Calculated properties

compound  space group  functional  result
monoclinic AgCrI₄  C2/m, monoclinic  r2SCAN+U+rVV10  nearest neighbours (Cr–I) 2.77 Å; nearest neighbours (Ag–I) 2.97 Å
Ba4RhSn  C2/c  r²SCAN  states at the Fermi level 0.37 per eV per atom
LaCeO2I2  P4mm  r2SCAN+rVV10  nearest neighbours (Ce–O) 2.37 Å; nearest neighbours (La–O) 2.39 Å; nearest neighbours (Ce–I) 3.46 Å; nearest neighbours (La–I) 3.47 Å
orthorhombic Pt₅ZnAl₂  Cmmm, orthorhombic  r²SCAN  volume 14.5 Å³ per atom
tetragonal CaNiP₂  I4̄m2, tetragonal  r²SCAN  states at the Fermi level per eV per atom of its element (Ca 3d) 0.26; states at the Fermi level per eV per atom of its element (Ni 3d) 0.70; states at the Fermi level per eV per atom of its element (P 3p) 0.46
cubic Cs₂BaOsO₆  Fm3̄m, cubic  r²SCAN  energy above hull 0.0 meV/atom; cohesive energy 4.68 eV/atom; density 6.26 g/cm³; formation energy with spin-orbit coupling -1.822 eV/atom
monoclinic DyNi₂B₂  C2/c, monoclinic  r²SCAN  interband ε2 (0.5 eV) 58; interband ε2 (0.75 eV) 40; interband ε2 (1 eV) 31; interband ε2 (1.25 eV) 23; interband ε2 (1.5 eV) 22; interband ε2 (2 eV) 15
tetragonal Pa₂Os₂In  P4/mbm, tetragonal  r²SCAN  states at the Fermi level 0.85 per eV per atom